At the HSE06-D3(BJ)//r2SCAN+rVV10 level, the reaction Sn* + 4 F* + 4 Hhfac(g) → Sn vacancy + Sn(hfac)4(g) + 4 HF(g) at a top Sn atom (originally bonded to 5 O and 1 F) on fluorinated rutile SnO$_{2}$(110) surface with F coverage of 9.3 nm⁻² (A = 1.29 nm² per surface cell) (remark: r2SCAN+rVV10 missed its lab check on which materials etch; sensitive to the slab's thickness; the last uptake includes an O atom's return to its site) shows an overall energy of reaction per atom etched of 5.64 eV.

According to RPBE//r2SCAN+rVV10, the reaction Hf* + 4 F* + HCOOH(g) → Hf vacancy + HfF3(HCOO)(g) + HF(g) at a top Hf atom (originally bonded to 6 F) on HfF$_{4}$(100) surface (A = 1.52 nm² per surface cell) (remark: r2SCAN+rVV10 missed its lab check on which materials etch) has an overall energy of reaction per atom etched of 1.21 eV.

According to rev-vdW-DF2//r2SCAN+rVV10, the reaction In* + 3 F* + 2 Hacac(g) → In vacancy + InF(acac)2(g) + 2 HF(g) at a top In atom (originally bonded to 6 F) on InF3(01-12) (1.17 nm² cell) (remark: r2SCAN+rVV10 missed its lab check on which materials etch) has an overall energy of reaction per atom etched of 3.25 eV.

At the rev-vdW-DF2//r2SCAN+rVV10 level, the reaction Ga* + 3 F* + Hdmae(g) → Ga vacancy + GaF2(dmae)(g) + HF(g) (dmae = 2-dimethylaminoethoxide) at a top Ga atom (originally bonded to 3 F and 2 O) on fluorinated β-phase Ga$_{2}$O$_{3}$(010) with 11.6 F per square nanometre (A = 1.37 nm² per surface cell) (remark: r2SCAN+rVV10 missed its lab check on which materials etch; the surface is metastable, as it has a lower form) shows an overall energy of reaction per atom etched of 3.03 eV.

According to ωB97M-V//r2SCAN+rVV10, the reaction Zr* + 4 F* + 3 SiH4(g) → Zr vacancy + ZrH3F(g) + 3 SiH3F(g) at a top Zr atom (originally bonded to already come out onto the surface, 6.4 Å from its site, and has 6 F) on m-ZrO$_{2}$(-111) fluorinated to 18.0 F per nm² (1.33 nm² supercell with the surface rebuilt) (remark: r2SCAN+rVV10 missed its lab check on which materials etch; the surface has many rebuilt forms, and lower ones may exist; the surface is metastable, as it has a lower form) has an overall energy of reaction per atom etched of 5.94 eV.

At the r2SCAN+rVV10 level, the reaction Hf* + 4 Cl* + NMe3(g) → Hf vacancy + HfCl4(NMe3)(g) at a top Hf atom (originally bonded to 4 O and 3 Cl) on chlorinated (-111) facet of m-HfO$_{2}$ carrying 9.2 Cl per square nanometre (A = 1.31 nm² per surface cell) (remark: not checked against measurements; includes the strain of a crowded layer; may include a rearrangement of the surface) shows an overall energy of reaction per atom etched of 0.42 eV.

According to ωB97M-V//r2SCAN+rVV10, the reaction Li* + F* + NH3(g) → Li vacancy + LiF(NH3)(g) at a top Li atom (originally bonded to 5 F) on LiF(100) surface (A = 1.18 nm² per surface cell) (remark: not checked against measurements) has an overall energy of reaction per atom etched of 3.20 eV.

At the r2SCAN+rVV10 level, the reaction Hf* + 4 F* + 2 Al(CH3)3(g) → Hf vacancy + HfF2(CH3)2(g) + 2 AlF(CH3)2(g) at a top Hf atom (originally bonded to 6 F) on HfOF$_{2}$ in amorphous form (A = 1.39 nm² per surface cell) (remark: this method missed its lab check on which materials etch; one site of one small amorphous model) shows an overall energy of reaction per atom etched of 3.31 eV.

At the RPBE//r2SCAN+rVV10 level, the reaction Al* + 3 F* + 3 HCl(g) → AlCl3(g) + 3 HF(g) at the added Al atom (originally bonded to 5 F) on α-AlF$_{3}$(01-12) + 1 AlF$_{3}$ (A = 1.92 nm² per surface cell) (remark: r2SCAN+rVV10 missed its lab check on which materials etch) shows an overall energy of reaction per atom etched of 2.43 eV.

At the RPBE//r2SCAN+rVV10 level, the etch reaction HfF4(s) + 2 pyridine(g) → HfF4(py)2(g) (py = pyridine) of solid HfF$_{4}$ [C2/c] (remark: only r2SCAN+rVV10 has a lab check's verdict) shows an overall energy of reaction per atom etched of -0.69 eV.

At the HSE06-D3(BJ)//r2SCAN+rVV10 level, the reaction Ga* + 3 F* + HCl(g) → Ga vacancy + GaF2Cl(g) + HF(g) at a top Ga atom (originally bonded to 5 F) on GaF$_{3}$(01-12) at its fivefold site (A = 2.01 nm² per surface cell) (remark: r2SCAN+rVV10 missed its lab check on which materials etch) shows an overall energy of reaction per atom etched of 3.76 eV.

According to ωB97M-V//r2SCAN+rVV10, the etch reaction LaCl3(s) + CH4(g) → LaCl2(CH3)(g) + HCl(g) of solid LaCl$_{3}$ [P63/m] (remark: only r2SCAN+rVV10 has a lab check's verdict) has an overall energy of reaction per atom etched of 6.53 eV.

At the RPBE//r2SCAN+rVV10 level, the reaction In* + 3 F* + 2 HNMe2(g) → In vacancy + InF(NMe2)2(g) + 2 HF(g) at a top In atom (originally bonded to 3 O and 3 F) on fluorinated (111)-oriented slab of bixbyite In$_{2}$O$_{3}$ with 3.4 × 10¹⁴ fluorine atoms per cm² (A = 1.78 nm² per surface cell) (remark: r2SCAN+rVV10 missed its lab check on which materials etch) shows an overall energy of reaction per atom etched of 5.01 eV.

At the RPBE//r2SCAN+rVV10 level, the reaction Sn* + 4 F* + 3 HCl(g) → Sn vacancy + SnFCl3(g) + 3 HF(g) at a top Sn atom (originally bonded to 6 F) on SnF4(001) (1.65 nm² cell) (remark: r2SCAN+rVV10 missed its lab check on which materials etch) shows an overall energy of reaction per atom etched of 0.40 eV.

According to ωB97M-V//r2SCAN+rVV10, the reaction Zn* + 2 F* + 2 CH4(g) → Zn vacancy + Zn(CH3)2(g) + 2 HF(g) at a top Zn atom (originally bonded to 5 F) on ZnF$_{2}$(110) surface (A = 1.65 nm² per surface cell) (remark: r2SCAN+rVV10 missed its lab check on which materials etch) has an overall energy of reaction per atom etched of 5.55 eV.

At the RPBE//r2SCAN+rVV10 level, the reaction Y* + 3 F* + Hacac(g) → Y vacancy + YF2(acac)(g) + HF(g) at a top Y atom (originally bonded to 3 O and 3 F) on fluorinated (111)-oriented slab of bixbyite Y$_{2}$O$_{3}$ with 3.1 × 10¹⁴ fluorine atoms per cm² (A = 1.94 nm² per surface cell) (remark: r2SCAN+rVV10 missed its lab check on which materials etch) shows an overall energy of reaction per atom etched of 5.49 eV.

At the r2SCAN+rVV10 level, the etch reaction NiCl2(s) + 2 H2(g) → NiH2(g) + 2 HCl(g) of bulk NiCl2 [R-3m] (remark: another spin state is close in energy) shows an overall energy of reaction per atom etched of 5.70 eV.

At the r2SCAN+rVV10 level, the etch reaction YF3(s) + 2 Hhfac(g) → YF(hfac)2(g) + 2 HF(g) of solid YF$_{3}$ [Pnma] shows an overall energy of reaction per atom etched of 3.42 eV.

According to rev-vdW-DF2//r2SCAN+rVV10, the reaction Cu* + 2 Cl* + HCOOH(g) → Cu vacancy + CuCl(HCOO)(g) + HCl(g) at a top Cu atom (originally bonded to 4 Cl) on CuCl2(001) (1.67 nm² cell) (remark: r2SCAN+rVV10 missed its lab check on which materials etch; a lower magnetic state may exist; its electronic state is in doubt) has an overall energy of reaction per atom etched of 2.99 eV.

At the RPBE//r2SCAN+rVV10 level, the reaction Mg* + 2 F* + 2 HNMe2(g) → Mg vacancy + Mg(NMe2)2(g) + 2 HF(g) at a top Mg atom (originally bonded to 5 F) on MgF$_{2}$(110) surface (A = 1.58 nm² per surface cell) (remark: r2SCAN+rVV10 missed its lab check on which materials etch) shows an overall energy of reaction per atom etched of 7.26 eV.

At the rev-vdW-DF2//r2SCAN+rVV10 level, the reaction Al* + 3 F* + Hhfac(g) → Al vacancy + AlF2(hfac)(g) + HF(g) at a top Al atom (originally bonded to 2 O and 2 F) on amorphous Al2O3 with 7.2 F per nm² (1.11 nm² cell) (remark: r2SCAN+rVV10 missed its lab check on which materials etch; one patch of a glass that a learned potential made; the surface is metastable, as it has a lower form) shows an overall energy of reaction per atom etched of 1.96 eV.

At the HSE06-D3(BJ)//r2SCAN+rVV10 level, the reaction Al* + 3 F* + H(Me2amd)(g) → Al vacancy + AlF2(Me2amd)(g) + HF(g) (Me2amd = N,N'-dimethylacetamidinate) at a top Al atom (originally bonded to 4 F and 2 O) on AlOF in amorphous form (1.39 nm² supercell with the surface rebuilt) (remark: r2SCAN+rVV10 missed its lab check on which materials etch; one site of one small amorphous model) shows an overall energy of reaction per atom etched of 4.80 eV.

At the rev-vdW-DF2//r2SCAN+rVV10 level, the reaction Ca* + 2 F* + HBr(g) → Ca vacancy + CaFBr(g) + HF(g) at a top Ca atom (originally bonded to 7 F) on CaF$_{2}$(111) surface (A = 1.52 nm² per surface cell) (remark: r2SCAN+rVV10 missed its lab check on which materials etch) shows an overall energy of reaction per atom etched of 5.66 eV.

At the HSE06-D3(BJ)//r2SCAN+rVV10 level, the etch reaction MnCl2(s) + TMEDA(g) → MnCl2(TMEDA)(g) (TMEDA = tetramethylethylenediamine) of bulk MnCl2 [R-3m] (remark: only r2SCAN+rVV10 has a lab check's verdict) shows an overall energy of reaction per atom etched of 0.39 eV.

At the HSE06-D3(BJ)//r2SCAN+rVV10 level, the etch reaction ZnO(s) + 2 HCl(g) + 2 THF(g) → ZnCl2(THF)2(g) + H2O(g) of solid ZnO [P63mc] (remark: only r2SCAN+rVV10 has a lab check's verdict) shows an overall energy of reaction per atom etched of -1.52 eV.

At the HSE06-D3(BJ)//r2SCAN+rVV10 level, the reaction Ag* + Cl* + HNMe2(g) → Ag vacancy + Ag(NMe2)(g) + HCl(g) at a top Ag atom (originally bonded to 4 Cl) on AgCl(100) (1.81 nm² cell) (remark: r2SCAN+rVV10 missed its lab check on which materials etch; the whole slab distorted, so it may not be the real surface) shows an overall energy of reaction per atom etched of 4.68 eV.

According to ωB97M-V//r2SCAN+rVV10, the reaction Sc* + 3 HCOOH(g) → Sc vacancy holding 3 H + Sc(HCOO)3(g) at a top Sc atom (originally bonded to 5 O) on Sc$_{2}$O$_{3}$ (bixbyite), (111) surface, no adsorbates (A = 1.67 nm² per surface cell) (remark: r2SCAN+rVV10 missed its lab check on which materials etch; the last uptake includes an O atom's return to its site) has an overall energy of reaction per atom etched of -0.51 eV.

At the r2SCAN+rVV10 level, the reaction Cu* + 2 HCl(g) + 2 PMe3(g) → CuCl2(PMe3)2(g) + H2(g) at the added Cu atom (originally bonded to 3 Cu) on Cu(111) with a single adatom (A = 1.37 nm² per surface cell) (remark: not checked against measurements) shows an overall energy of reaction per atom etched of -2.55 eV.

According to RPBE//r2SCAN+rVV10, the reaction Sc* + 3 F* + CO(g) → Sc vacancy + ScF3(CO)(g) at a top Sc atom (originally bonded to 5 F) on ScF$_{3}$(100) at its fivefold site (A = 1.62 nm² per surface cell) (remark: not checked against measurements; the vacancy's form may be peculiar to r2SCAN+rVV10) has an overall energy of reaction per atom etched of 4.19 eV.

At the HSE06-D3(BJ)//r2SCAN+rVV10 level, the etch reaction MgO(s) + 2 Hacnac(g) → Mg(acnac)2(g) + H2O(g) (acnac = 4-iminopent-2-en-2-olate) of solid MgO [Fm-3m] (remark: only r2SCAN+rVV10 has a lab check's verdict) shows an overall energy of reaction per atom etched of 1.16 eV.

According to rev-vdW-DF2//r2SCAN+rVV10, the reaction Sr* + 2 F* + CH3OH(g) → Sr vacancy + SrF(OCH3)(g) + HF(g) at a top Sr atom (originally bonded to 7 F) on SrF$_{2}$(111) surface (A = 1.29 nm² per surface cell) (remark: r2SCAN+rVV10 missed its lab check on which materials etch) has an overall energy of reaction per atom etched of 6.91 eV.

According to RPBE//r2SCAN+rVV10, the etch reaction 1/2 Cu2O(s) + CH3OH(g) → Cu(OCH3)(g) + 0.5 H2O(g) of solid Cu$_{2}$O [Pn-3m] (remark: only r2SCAN+rVV10 has a lab check's verdict) has an overall energy of reaction per atom etched of 2.14 eV.